MgGeP₂ (space group Pca2₁) by DFT-r2SCAN → shear elastic modulus 35 GPa, Young's modulus (Y) 90 GPa
Sc₁₇TaMo₂TcO₃₆ (space group P1) by DFT-r2SCAN → shear elastic modulus 82 GPa, Young's modulus (Y) 214 GPa
B₇O₂N₅F₂ (space group P2₁/m) by r2SCAN+rVV10 → shear elastic modulus 29 GPa, Young's modulus (Y) 74 GPa
Cu₂HgSnSe₃S (space group Cm) by r2SCAN+rVV10 → shear elastic modulus 21 GPa, Young's modulus (Y) 58 GPa
Si₂As₂H₇ (space group P1̄) by DFT-r2SCAN → shear elastic modulus 3 GPa, Young's modulus (Y) 6 GPa
Pd₅AlTe₂ (space group I4/mmm) by DFT-r2SCAN → shear elastic modulus 18 GPa, Young's modulus (Y) 47 GPa
Co₂AlP (space group P4/mmm) by DFT-r2SCAN → shear elastic modulus 74 GPa, Young's modulus (Y) 192 GPa
BeAl₂GeAs₄ (space group I4̄2m) by DFT-r2SCAN → shear elastic modulus 50 GPa, Young's modulus (Y) 123 GPa
Ti₃Al₂Si₄ (space group Amm2) by DFT-r2SCAN → shear elastic modulus 100 GPa, Young's modulus (Y) 239 GPa
Hf₂ZnGaGe₂ (space group Immm) by DFT-r2SCAN → shear elastic modulus 46 GPa, Young's modulus (Y) 121 GPa
CuNi₃Te₈ (space group P3̄m1) by DFT (LDA) → shear elastic modulus 34 GPa, Young's modulus (Y) 88 GPa
Pt2Hf7N6 (space group P63/mmc) by DFT-r2SCAN → shear elastic modulus 115 GPa, Young's modulus (Y) 297 GPa
ordered InSb₀.₂₅P₀.₇₅ (space group I4̄2m) by r2SCAN+rVV10 → shear elastic modulus 30 GPa, Young's modulus (Y) 78 GPa
Si₃As₂H₆ (space group I4̄3m) by DFT-r2SCAN → shear elastic modulus 1 GPa, Young's modulus (Y) 4 GPa
GdSb17As6TeS35 (space group P1) by r2SCAN+rVV10 → shear elastic modulus 16 GPa, Young's modulus (Y) 40 GPa
ZrSbPS₂ (space group R3m) by r2SCAN+rVV10 → shear elastic modulus 24 GPa, Young's modulus (Y) 56 GPa